DFT results

Q: What does r²SCAN on HSE06 geometries give for the (P_Si–Be_Si) defect complex in 4H-SiC (4H polytype, q = 0, S = 1/2, Si(h)–Si(k) pair, ≈C1 point group)?
A: The net spin on all the Be atoms is 0.05 electrons, the net spin on all the C atoms is 0.91 electrons, the net spin on all the P atoms is 0.00 electrons and the net spin on all the Si atoms is 0.04 electrons.

Task: estimate the DD-PBE0 on HSE06 geometries result for the (Va_C–Be_C) defect complex in cubic diamond (C) (charge state -2, S = 1, approximately C_3v symmetry).
Answer: net spin on all the Be atoms -0.01 electrons and net spin on all the C atoms 2.01 electrons

Task: estimate the HSE result for Be_Hf in m-HfO₂ (-1 charge state, S = 1/2, symmetry close to C1) (remark: this charge is never the stable one).
Answer: net spin on all the Be atoms 0.00 electrons, net spin on all the Hf atoms -0.03 electrons and net spin on all the O atoms 1.03 electrons